Simulation summary

## amorphous In-Ga-Zn-O (In:Ga:Zn = 2:3:1), O atom (bonded to 2 In and 1 Zn; 3.81 Å from the defect) at interstitial H (charge -1; as H on metal; nearest metals In at 2.0 Å, In at 2.0 Å, Ga at 2.6 Å, Zn at 3.2 Å and In at 3.3 Å)
HSE06 on r2SCAN geometries results
remark: such values missed their lab check; a learned potential made the glass; usually not the lowest form at this charge
nuclear quadrupole coupling constant C_Q of ¹⁷O: 6.11 MHz

## amorphous In-Ga-Zn-O (In:Ga:Zn = 4:1:1), O atom (of a hydroxyl; neighbours In at 2.28 Å (which has 6 O), In at 2.41 Å (6 O), In at 2.48 Å (6 O); H at 0.965 Å; 0.97 Å from the defect) at interstitial H (charge +1; as a hydroxyl; nearest metals In at 2.7 Å, Zn at 2.7 Å, Zn at 2.8 Å, In at 2.8 Å and In at 2.9 Å)
HSE06 on r2SCAN geometries results
remark: such values missed their lab check; a learned potential made the glass
nuclear quadrupole coupling constant C_Q of ¹⁷O: -6.75 MHz
quadrupole asymmetry parameter η: 0.51

## Ga-Zn-O in the amorphous phase (Ga:Zn at. ratio 2:1), O atom (bonded to 2 Ga and 1 Zn; 2.75 Å from the defect) at an O vacancy (charge 0; the missing O was bonded to 2 Ga and 1 Zn; nearest metals Ga at 1.5 Å, Ga at 1.6 Å, Zn at 1.6 Å, Zn at 3.7 Å and Ga at 3.8 Å)
LAK on r2SCAN geometries results
remark: such values missed their lab check; a learned potential made the glass
nuclear quadrupole coupling constant C_Q of ¹⁷O: 4.92 MHz

## amorphous In-Ga-Zn oxide (In:Ga:Zn = 1:4:1), O atom (bonded to 1 In and 2 Ga; 2.50 Å from the defect) at interstitial H (charge -1; as H on metal; nearest metals Ga at 1.8 Å, In at 1.9 Å, Ga at 2.8 Å, Ga at 3.0 Å and Zn at 3.2 Å)
LAK on r2SCAN geometries results
remark: such values missed their lab check; a learned potential made the glass; usually not the lowest form at this charge
nuclear quadrupole coupling constant C_Q of ¹⁷O: 5.06 MHz

## amorphous In-Ga-Zn-O (In:Ga:Zn = 1:2:1), O atom (bonded to 2 Ga and 1 Zn; 3.52 Å from the defect) at interstitial H (charge +1; as a hydroxyl; nearest metals Ga at 2.3 Å, Ga at 2.4 Å, In at 2.8 Å, Ga at 2.9 Å and In at 3.0 Å)
LAK on r2SCAN geometries results
remark: such values missed their lab check; a learned potential made the glass; includes a lasting rearrangement of the glass
nuclear quadrupole coupling constant C_Q of ¹⁷O: 5.36 MHz

## In-Ga-O in the amorphous phase (In:Ga at. ratio 1:2), O atom (bonded to 2 In and 1 Ga; 3.01 Å from the defect) at an O vacancy (charge +2; the missing O was bonded to 2 In and 1 Ga; nearest metals In at 2.2 Å, In at 2.3 Å, Ga at 2.8 Å, Ga at 3.3 Å and Ga at 3.5 Å)
r²SCAN results
remark: such values missed their lab check; a learned potential made the glass; includes a lasting rearrangement of the glass
nuclear quadrupole coupling constant C_Q of ¹⁷O: 4.05 MHz
quadrupole asymmetry parameter η: 0.34

## In-Zn-O in the amorphous phase (In:Zn at. ratio 2:1), O atom (bonded to 3 In; 3.57 Å from the defect) at an O vacancy holding one H (charge +1; as H on metal; the missing O was bonded to 3 In and 1 Zn; nearest metals In at 2.0 Å, Zn at 2.2 Å, In at 2.2 Å, In at 2.7 Å and Zn at 3.3 Å)
HSE06 on r2SCAN geometries results
remark: such values missed their lab check; a learned potential made the glass
nuclear quadrupole coupling constant C_Q of ¹⁷O: 2.12 MHz

## amorphous In-Ga-Zn-O (In:Ga:Zn = 2:1:2), O atom (bonded to 2 In and 2 Zn; 3.34 Å from the defect) at an O vacancy (charge +2; the missing O was bonded to 1 In and 3 Zn; nearest metals Zn at 1.9 Å, Zn at 2.4 Å, Zn at 2.4 Å, In at 2.6 Å and Zn at 3.1 Å)
LAK on r2SCAN geometries results
remark: such values missed their lab check; a learned potential made the glass
nuclear quadrupole coupling constant C_Q of ¹⁷O: 2.80 MHz